DFT results

* Rh self-diffusion along the coincidence interface of Rh(111) with Si-terminated 3C-SiC(111), matched at 4:3 surface cells, rotated by 30°, SiC strained by 0.7% and 0.7%: r²SCAN (remark: this method missed its lab check; an idealized interface; may depend on the cell's width) Em^vac along [-101] for Rh 1.63 eV, Em^vac along [1-21] for Rh 1.63 eV